First-principles data

## AcTlSe₂ (space group R-3m, #166)
HSE06 results
effective mass of electrons: 0.23 mₑ

## Ba₂Al (space group I4/mmm, #139), neutral vacancy on the Al sublattice (V_Al), calculated in a cell of 27 atoms
HSE06 results
DOS within ~0.4 eV of EF: 0.788 states/eV per atom

## Ti3Pt2Ga (space group P4/mmm), neutral Ga vacancy, 24-atom cell
TASK results
DOS within ~0.4 eV of EF: 0.888 states/eV per atom

## Ru₄CuAl₅, (110) slab, t_film ≈ 9 Å, surface ∥ parent {310}_cubic, outermost Ru → Ni
HSE06 results
DOS within ~0.2 eV of EF: 0.273 states/eV per atom

## MnAgZn (110) (space group P4/nmm, #129), 3.9 Å thin film
HSE06 results
computed band-gap energy: 0.0 eV

## Sr2CuCrO3S (space group P4/nmm), (100) surface, 7.7 Å film
HSE06 results
magnetic moment: 0.4 μB per atom

## BaCuSbTe3 (space group P21/m)
HSE06 results
computed direct band gap: 1.172 eV
harmonic mean of the directional hole effective masses: 0.901 mₑ

## TaSnSe4 (space group C2/m), sheet, 3 layers
r2SCAN+D3(BJ) results
mean nearest-neighbour (NN) spacing: 2.605 angstrom
thickness excluding van der Waals radii: 15.24 angstrom
avg. interlayer spacing: 6.064 angstrom